We ran harmonic transition-state theory on rev-vdW-DF2 on the reaction Rh(MeCp)(chd)* + O* → Rh(MeCp)* + cyclo[CH(O)CH2CH2CHCHCH]* on Rh(111) precovered with 7.6 O per nm² (1.57 nm² cell, chd: 1,3-cyclohexadiene) (remark: this method missed its lab check on clean surfaces' barriers; includes a transfer of charge that depends on the cell, and is probably overstated; the layer has a lower arrangement that the search missed; the layer rearranges into a higher form than its reference, and a lower one may exist; the search may have missed a lower arrangement of the layer; the path may rise further; only an estimate, as no saddle converged; may be too fast, as any rise to the separated fragments isn't counted) and found that its log10 of the forward rate constant in s⁻¹ (200 °C, per site at unit coverages) is -1.9, its log10 of the forward rate constant in s⁻¹ (300 °C, per site at unit coverages) is 0.6 and its log10 of the forward rate constant in s⁻¹ (400 °C, per site at unit coverages) is 2.4.
We ran harmonic transition-state theory on rev-vdW-DF2 on the surface reaction Ru(CO)₄(ads) → Ru(CO)₃(ads) + CO(ads) on Ru(0001) at an initial CO coverage of 7.9 nm⁻² (A = 1.02 nm²) (remark: this method missed its lab check on clean surfaces' barriers; a ligand is bound by another atom than usual; only an estimate, as no saddle converged; may be too fast, as any rise to the separated fragments isn't counted) and found that its log10 of the forward rate constant in s⁻¹ (200 °C) is 9.6, its log10 of the forward rate constant in s⁻¹ (300 °C) is 10.1 and its log10 of the forward rate constant in s⁻¹ (400 °C) is 10.5.
When the reaction Ir(C2H4)2(Cp)* → Ir(C2H4)2* + (Cp)* on Ir(111) precovered with 5.0 O per nm² (1.61 nm² cell) is calculated with harmonic transition-state theory on r²SCAN+rVV10//rev-vdW-DF2 (remark: the same calculation in rev-vdW-DF2 missed its lab check on clean surfaces' barriers; the saddle is mainly another motion than the bond's breaking; may be too fast, as any rise to the separated fragments isn't counted), the log10 of the forward rate constant in s⁻¹ (200 °C) is 2.2, the log10 of the forward rate constant in s⁻¹ (300 °C) is 3.8 and the log10 of the forward rate constant in s⁻¹ (400 °C) is 5.0.